DFT-r2SCAN run on MoSiC2 (P3m1), -1.5% biaxial strain in the (0001) plane finished: average DOS within approximately ±0.2 eV of the Fermi level = 0.419 states/eV per atom, E(ε) − E(0) = 7.003 meV/atom, mean biaxial stress (tension positive) = -6.599 GPa
DFT-PBEsol run on CoFe4Ni (Pm, no. 6), +4.5% shear, axes [100] and [010] finished: average DOS within approximately ±0.2 eV of the Fermi level = 0.939 states/eV per atom, spin polarization P close to the Fermi level = -33.63 %, max. atomic spin moment m_s = 2.518 μ_B, E(ε) − E(0) = 5.344 meV/atom, shear stress τ = 3.446 GPa
DFT-r2SCAN run on Nb3Sn (Pm-3m) finished: average DOS within approximately ±0.2 eV of the Fermi level = 0.948 states/eV per atom
rSCAN run on AgAl2Cu (P-6m2, no. 187) finished: average DOS within approximately ±0.2 eV of the Fermi level = 0.224 states/eV per atom, average electron speed at the Fermi level = 9.179 10⁵ m/s
TPSS run on CoNi3Si4 (Pm, no. 6) finished: average DOS within approximately ±0.2 eV of the Fermi level = 0.288 states/eV per atom
DFT-PBE run on HgSb3 (Pm-3m, no. 221) (remark: doubtful) finished: average DOS within approximately ±0.2 eV of the Fermi level = 0.715 states/eV per atom, average electron speed at the Fermi level = 5.447 10⁵ m/s
DFT-PBE run on AuZn (P63/mmc, no. 194) (remark: doubtful) finished: average DOS within approximately ±0.2 eV of the Fermi level = 0.266 states/eV per atom, average electron speed at the Fermi level = 10.39 10⁵ m/s
DFT-PBEsol run on TaVO4 (Cmmm), at 5 GPa (remark: doubtful) finished: average DOS within approximately ±0.2 eV of the Fermi level = 0.553 states/eV per atom
PW91 run on face-centered cubic Ru finished: average DOS within approximately ±0.2 eV of the Fermi level = 1.123 states/eV per atom, average electron speed at the Fermi level = 6.656 10⁵ m/s
DFT-PBEsol run on Co4MoNb (F-43m, no. 216), -3.6% (001) biaxial strain, out-of-plane dimension fixed finished: average DOS within approximately ±0.2 eV of the Fermi level = 1.623 states/eV per atom, E(ε) − E(0) = 67.50 meV/atom, mean biaxial stress (tension positive) = -27.32 GPa
DFT (LDA) run on AuBrPSb (P3m1, no. 156), at a pressure of 2 GPa finished: average DOS within approximately ±0.2 eV of the Fermi level = 0.377 states/eV per atom
DFT-PBE run on CGePbSn (P3m1, no. 156) (remark: doubtful) finished: average DOS within approximately ±0.2 eV of the Fermi level = 0.249 states/eV per atom
DFT-PBEsol run on MoReSe4 (P-6m2, no. 187) finished: average DOS within approximately ±0.2 eV of the Fermi level = 0.551 states/eV per atom
DFT (LDA) run on TaWSe2Te2 (P3m1) finished: average DOS within approximately ±0.2 eV of the Fermi level = 0.515 states/eV per atom
RPBE run on ordered In0.5Ga0.5Sb (Pmmn, no. 59), at a pressure of 4 GPa finished: average DOS within approximately ±0.2 eV of the Fermi level = 0.422 states/eV per atom
DFT-PBE run on CuRuTi2 (P4mm, no. 99) finished: average DOS within approximately ±0.2 eV of the Fermi level = 0.981 states/eV per atom, average electron speed at the Fermi level = 2.583 10⁵ m/s
DFT-PBE run on Sr2BiNbSe6 (P4/mmm) (remark: doubtful) finished: average DOS within approximately ±0.2 eV of the Fermi level = 0.185 states/eV per atom
DFT (LDA) run on rocksalt HfN (Fm-3m, no. 225) finished: average DOS within approximately ±0.2 eV of the Fermi level = 0.294 states/eV per atom, average electron speed at the Fermi level = 11.20 10⁵ m/s
AM05 run on CoGe3Pd2Ti3 (Amm2, no. 38), uniaxial strain ∥ [100]: +0.5% finished: average DOS within approximately ±0.2 eV of the Fermi level = 0.764 states/eV per atom
DFT-PBEsol run on beta-Bi2Pd finished: average DOS within approximately ±0.2 eV of the Fermi level = 0.398 states/eV per atom, average electron speed at the Fermi level = 9.000 10⁵ m/s
DFT-PBEsol run on MnFeAlAs (P21), +1% uniaxial strain along [100] finished: average DOS within approximately ±0.2 eV of the Fermi level = 0.607 states/eV per atom, spin polarization P close to the Fermi level = -59.78 %, max. atomic spin moment m_s = 1.920 μ_B, E(ε) − E(0) = 0.921 meV/atom, applied uniaxial stress (σ > 0 for tension) = 2.308 GPa
DFT (LDA) run on ZrNb2MoN4 (P3m1), on the lattice of ZrW2MoN4 finished: average DOS within approximately ±0.2 eV of the Fermi level = 0.288 states/eV per atom
PBE+D3(BJ) run on GePbSn2 (Pmm2, no. 25), +1.2% shear, axes [010] and [001] finished: average DOS within approximately ±0.2 eV of the Fermi level = 0.137 states/eV per atom
DFT-PBEsol run on CaCd2 (I4/mmm) finished: average DOS within approximately ±0.2 eV of the Fermi level = 0.421 states/eV per atom, average electron speed at the Fermi level = 7.896 10⁵ m/s
SCAN run on N2Ru2TiW (P4mm, no. 99) finished: average DOS within approximately ±0.2 eV of the Fermi level = 0.666 states/eV per atom
r2SCAN+D3(BJ) run on GaGeIn (P63/mmc, no. 194), at the lattice parameters of InAlGe (remark: doubtful: it relaxed to a cell whose proportions differ from the given one's by over 8%) finished: average DOS within approximately ±0.2 eV of the Fermi level = 0.327 states/eV per atom
TPSS run on CGe3Si4 (Amm2, no. 38) finished: average DOS within approximately ±0.2 eV of the Fermi level = 0.122 states/eV per atom
DFT-PBE run on hexagonal close-packed K finished: average DOS within approximately ±0.2 eV of the Fermi level = 0.737 states/eV per atom, G_H = 1.29 GPa, VRH-averaged elastic modulus E = 3.45 GPa, C11 = 5.74 GPa, C12 = 3.57 GPa, C13 = 1.68 GPa [measured: K (bcc, Im-3m): shear modulus = 1.3 GPa, Young's modulus = 3.6 GPa]
DFT (LDA) run on TaPF (P3m1) finished: average DOS within approximately ±0.2 eV of the Fermi level = 0.649 states/eV per atom, average electron speed at the Fermi level = 3.735 10⁵ m/s
DFT-PBEsol run on CoCuGaSb (Pmc21, no. 26), -1% (001) biaxial strain finished: average DOS within approximately ±0.2 eV of the Fermi level = 0.337 states/eV per atom, E(ε) − E(0) = 0.839 meV/atom, mean biaxial stress (tension positive) = -0.829 GPa
AM05 run on ordered Zr0.5Ti0.5Si2 (F222, no. 22), +1.12% shear, axes [010] and [100] finished: average DOS within approximately ±0.2 eV of the Fermi level = 0.354 states/eV per atom, E(ε) − E(0) = 0.651 meV/atom, shear stress τ = 1.227 GPa
DFT-r2SCAN run on In2NSb (P-4m2) (remark: doubtful) finished: average DOS within approximately ±0.2 eV of the Fermi level = 0.394 states/eV per atom